First-principles data

PBEsol ΔSCF on r²SCAN+rVV10 geometries predicts that a surface Mg atom (bonded to 5 O, and to Cl of the adsorbate; 0.2 Å above the adsorbate-free surface's top heavy atom) beside reacted HCl (split into Cl (on Mg) and H (on O)) on clean MgO(100) (adsorbed at an areal density of 0.71/nm²) (remark: its lab check passed, but had no case like this; other products may be lower) has a Mg 2p3/2 BE shift from the substrate signal of 0.69 eV.